First-principles data

| formula | system | functional | remark | result |
|---|---|---|---|---|
| the reaction Si2H6* → 2 SiH3* on Si-terminated PtSi(011) (axes b < a < c) | - | harmonic transition-state theory on rev-vdW-DF2 | this method missed its lab check on barriers | 200 °C forward rate constant, log10(k/s⁻¹) 6.4; 300 °C forward rate constant, log10(k/s⁻¹) 7.4; 400 °C forward rate constant, log10(k/s⁻¹) 8.1; log₁₀(k_−1/s⁻¹), reverse step, per site with θ = 1 for each reacting adsorbate, T = 300 °C -5.5; log10 of the probability of reaction per surface impingement from the gas at 300 °C -4.7 |
| elementary step MoOCl4* + B* ⟶ MoOCl3* + BCl* on B-precovered Mo(110) at 23.2 B per nm² | 1.12 nm² cell | harmonic transition-state theory on optB88-vdW//rev-vdW-DF2 | the same calculation in rev-vdW-DF2 missed its lab check on clean surfaces' barriers; an adsorbed state may be short-lived; the barrier may be too high, as the path starts above the reactants' lowest state; DFT didn't follow the whole path | log10 of the forward rate coefficient in s⁻¹ per surface site at 200 °C, for unit coverages of the reactants 0.4; log10 of the forward rate coefficient in s⁻¹ per surface site at 300 °C, for unit coverages of the reactants 2.3; log10 of the forward rate coefficient in s⁻¹ per surface site at 400 °C, for unit coverages of the reactants 3.7 |
| the reaction CH3C* + O* → CH2C* + OH* on Ru(10-11) | - | harmonic transition-state theory on optB88-vdW//rev-vdW-DF2 | the same calculation in rev-vdW-DF2 missed its lab check on barriers | log10 of the forward rate coefficient in s⁻¹ per surface site at 200 °C, for unit coverages of the reactants -2.0; log10 of the forward rate coefficient in s⁻¹ per surface site at 300 °C, for unit coverages of the reactants 0.5; log10 of the forward rate coefficient in s⁻¹ per surface site at 400 °C, for unit coverages of the reactants 2.4; log₁₀(k_−1/s⁻¹), reverse step, per site with θ = 1 for each reacting adsorbate, T = 300 °C 6.6 |
| reaction cyclo[CH2CH2CH2CHCHCH]* → chd* + H* on Si-terminated tetragonal MoSi2(112) | chd: 1,3-cyclohexadiene | harmonic transition-state theory on optB88-vdW//rev-vdW-DF2 | the same calculation in rev-vdW-DF2 missed its lab check on barriers; the barrier may be too low, as DFT didn't follow the whole path | 200 °C forward rate constant, log10(k/s⁻¹) 6.2; 300 °C forward rate constant, log10(k/s⁻¹) 7.6; 400 °C forward rate constant, log10(k/s⁻¹) 8.6; log₁₀(k_−1/s⁻¹), reverse step, per site with θ = 1 for each reacting adsorbate, T = 300 °C 3.6 |
| elementary step NHNH* → 2NH* on the Rh(111) surface | - | harmonic transition-state theory on r²SCAN+rVV10//rev-vdW-DF2 | the same calculation in rev-vdW-DF2 missed its lab check on barriers; the slab's lower magnetic state isn't used | 200 °C forward rate constant, log10(k/s⁻¹) 5.1; 300 °C forward rate constant, log10(k/s⁻¹) 6.5; 400 °C forward rate constant, log10(k/s⁻¹) 7.4; log₁₀(k_−1/s⁻¹), reverse step, per site with θ = 1 for each reacting adsorbate, T = 300 °C -9.8; log10 of the probability of reaction per surface impingement from the gas at 300 °C 0.0 |
| the reaction CH2CHCHCH2* → CH2CHCCH2* + H* on Ir(111) | - | harmonic transition-state theory on optB88-vdW//rev-vdW-DF2 | the same calculation in rev-vdW-DF2 missed its lab check on barriers | 200 °C forward rate constant, log10(k/s⁻¹) 10.2; 300 °C forward rate constant, log10(k/s⁻¹) 10.7; 400 °C forward rate constant, log10(k/s⁻¹) 11.0; log₁₀(k_−1/s⁻¹), reverse step, per site with θ = 1 for each reacting adsorbate, T = 300 °C 7.2; log10 of the probability of reaction per surface impingement from the gas at 300 °C 0.0 |
| the reaction Mo(C6H6)* → Mo* + C6H6* on Si-terminated Mo3Si(110) | - | harmonic transition-state theory on RPBE//rev-vdW-DF2 | a much lower path may exist; DFT didn't follow the whole path | 200 °C forward rate constant, log10(k/s⁻¹) -18.4; 300 °C forward rate constant, log10(k/s⁻¹) -13.2; 400 °C forward rate constant, log10(k/s⁻¹) -9.5; log₁₀(k_−1/s⁻¹), reverse step, per site with θ = 1 for each reacting adsorbate, T = 300 °C -1.2 |
| ligand dissociation (Al(CH3CH(CH2)CH3)3Cl* → Al(CH3CH(CH2)CH3)2Cl* + CH3CH(CH2)CH3*) on the Al/Rh termination of RhAl(110) | - | harmonic transition-state theory on r²SCAN+rVV10//rev-vdW-DF2 | the same calculation in rev-vdW-DF2 missed its lab check on barriers | 200 °C forward rate constant, log10(k/s⁻¹) 8.5; 300 °C forward rate constant, log10(k/s⁻¹) 9.3; 400 °C forward rate constant, log10(k/s⁻¹) 9.9 |
| reaction Ru(OH)* + H* → Ru* + H2O* on Ru/Si-terminated CsCl-type RuSi(110) | - | harmonic transition-state theory on RPBE//rev-vdW-DF2 | the saddle is only one stage's, and another may be higher; DFT didn't follow the whole path | log10 of the forward rate coefficient in s⁻¹ per surface site at 200 °C, for unit coverages of the reactants 1.0; log10 of the forward rate coefficient in s⁻¹ per surface site at 300 °C, for unit coverages of the reactants 2.9; log10 of the forward rate coefficient in s⁻¹ per surface site at 400 °C, for unit coverages of the reactants 4.3; log₁₀(k_−1/s⁻¹), reverse step, per site with θ = 1 for each reacting adsorbate, T = 300 °C 8.1 |
| dissociation of adsorbed MoO(NH)Cl into adsorbed MoO(NH) and Cl on Mo/N-terminated β-Mo2N(001) | - | harmonic transition-state theory on optB88-vdW//rev-vdW-DF2 | the same calculation in rev-vdW-DF2 missed its lab check on barriers; the program warned about an electronic state | 200 °C forward rate constant, log10(k/s⁻¹) 10.0; 300 °C forward rate constant, log10(k/s⁻¹) 10.6; 400 °C forward rate constant, log10(k/s⁻¹) 10.9; log₁₀(k_−1/s⁻¹), reverse step, per site with θ = 1 for each reacting adsorbate, T = 300 °C 6.4 |